First-principles data

OFR2 gives Au$_{2}$Zr (space group I4/mmm, tetragonal) (lattice fixed to that of NbAu$_{2}$) a DOS within ~0.2 eV of E$_{F}$ of 0.729 states/eV per atom and a mean Fermi velocity ⟨v$_{F}$⟩ of 6.223 10⁵ m/s. HSE03 predicts that Mo3TiC2Ge2 (space group P3m1) (on the lattice of Nb3TiC2Ge2) (remark: doubtful) has a DOS within ~0.2 eV of E$_{F}$ of 0.382 states/eV per atom.